Simulation summary

r2SCAN with half a core hole run on non-crystalline InGaZnO4 formed by cooling at 270 kelvin per picosecond, O atom (neighbours Ga at 1.80 Å (which has 4 O), Ga at 1.88 Å (5 O), In at 2.05 Å (6 O)), quenched structure 4, no defects, broadening of 1 eV, energy axis shifted so the ZnO peak matches experiment (remark: not checked against measurements; a learned potential made the glass) finished: peak cross-section of the O K-edge absorption (1st of 3 peaks) = 1.19 Mb, peak cross-section of the O K-edge absorption (2nd of 3 peaks) = 0.89 Mb, peak cross-section of the O K-edge absorption (3rd of 3 peaks) = 0.50 Mb